AM05 gives Ge3Se4O2 (#1) (+2.4% biaxial strain in the (010) plane, other dimensions held) a calculated E_g of 1.19 eV. CHGNet 0.3.0 (machine-learned potential) gives Co2HfSi2 (#139) (+1.5% biaxial strain in the (100) plane) (remark: without LO-TO splitting) a highest optical phonon frequency at Γ of 369 1/cm. DFT-PBEsol gives MgFeNi2C (#123) a lowest zone-centre optic mode frequency (negative when imaginary) of 111.4 1/cm. B1WC gives ordered In0.6Al0.4As0.2Sb0.8 (#160) (-0.5% biaxial strain in the (0001) plane) a calculated minimum vertical band gap of 0.365 eV. DFT-PBEsol predicts that In3ScO6 (#148) has a lowest zone-centre optic mode frequency (negative when imaginary) of 88.91 1/cm, a direction-averaged optical dielectric constant of 4.822, a polarization-averaged long-wavelength refractive index of 2.196 and a linear birefringence (e-ray index minus o-ray index) of -0.038. vdW-DF-cx gives Ti2Nb2C3 (#139) a N(E) within ~0.2 eV of E_F of 0.608 states/eV per atom. DFT-PBEsol gives ordered LaZnGe0.5Sn0.5 (#187) a ρ_0λ within the basal plane of 15.08 10⁻¹⁶ Ω m², a ρ_0 × λ (∥ c) of 21.69 10⁻¹⁶ Ω m², a Hill-averaged Poisson ratio of 0.225, an aggregate compressional wave velocity V_P of 4.478 km/s, a polycrystalline shear wave velocity of 2.668 km/s and a Debye characteristic temperature from elastic data of 305.4 K. AM05 gives Zr3CuZn2 (#123) a N(E) within ~0.2 eV of E_F of 0.840 states/eV per atom. SCAN predicts that KLi2Bi (#59) has a calculated E_g of 0.62 eV. DFT (r2SCAN) predicts that LaYSbO2 (#107) has a N(E) within ~0.2 eV of E_F of 0.150 states/eV per atom, an intraband plasma frequency ω_p (isotropic average) of 4.390 eV, an in-plane Drude plasma frequency of 5.374 eV, an intraband plasma frequency ω_p (E ∥ c) of 0.257 eV, a product of resistivity and electron mean free path, averaged over directions of 26.06 10⁻¹⁶ Ω m² and a ρ_0λ within the basal plane of 17.39 10⁻¹⁶ Ω m². optB88-vdW predicts that Y2RuZn2 (#139) has a calculated E_g of 0.00 eV. DFT-PBEsol predicts that In3ScAl2Sb6 (#25) has an E_form of -0.12 eV per atom.